Computed values

Compound	System	Functional	Remark	Vertical charge transition level (charge 0 to -1) above the valence-band maximum of 4H-SiC [eV]	E_rel (q: 0 → -1, after the vertical transition) [eV]	Vertical charge transition level (charge -1 to 0) above the valence-band maximum of 4H-SiC [eV]	E_rel (q: -1 → 0, after the vertical transition) [eV]	Configuration coordinate displacement ΔQ for the 0/-1 transition [amu^½ Å]
interstitial H close to the interfaces between SiO2 and both polar basal faces of 4H-SiC (model 3)	4.7 Å into the 4H-SiC from interface 2, the C face, (000-1), of 4H-SiC against SiO2, bonded to 1 C at charge +1, bonded to 3 Si at charge -1	HSE06	one site in one model; a metastable level; this method missed its lab check; includes rebonding	2.07	0.76	0.65	0.66	3.4